Computed values

LDA gives S3 Se1 Si4 (#1) (remark: doubtful: it includes the strain energy of another functional's geometry) an energy of mixing ΔE_mix (reference states: SiSe and SiS, both in space group Cmc21) of 2.508 meV per atom.